transition-state theory on r²SCAN+rVV10 run on a-SiO2 at 4.1 OH nm⁻² with surface-bound O-Ru(EtCp)* from the Ru(EtCp)(pyrrolyl) + O-H* ligand-exchange step with pyrrole elimination, H2 adsorbed, 1.45 nm² cell (remark: not checked against measurements; one patch of a glass that a learned potential made; the precursor's own reaction is doubtful; the slab has a lower form) finished: Arrhenius activation energy of molecular desorption (250 °C) = 0.36 eV, log10 of the prefactor of molecular desorption in s⁻¹ (250 °C) = 15.2, log10 of the rate constant of molecular desorption in s⁻¹ (150 °C) = 10.9, log10 of the rate constant of molecular desorption in s⁻¹ (250 °C) = 11.7, log10 of the rate constant of molecular desorption in s⁻¹ (350 °C) = 12.3, log10 of the rate constant of molecular desorption in s⁻¹ (450 °C) = 12.7